Simulation summary

Q: What does PET-OMAD-S (machine-learned potential) give for trigonal Mo2Ru3 in P3m1 (+0.75% uniaxial strain along [0001])?
A: The energy relative to the unstrained cell is 0.967 meV/atom and the uniaxial stress, positive in tension is 2.946 GPa.

Q: What does PET-MAD-S 1.6 (machine-learned potential) give for rhombohedral Mo3W4 in R-3m (+1.2% biaxial strain in the (0001) plane)?
A: The energy relative to the unstrained cell is 5.361 meV/atom and the mean in-plane stress, positive in tension is 4.495 GPa.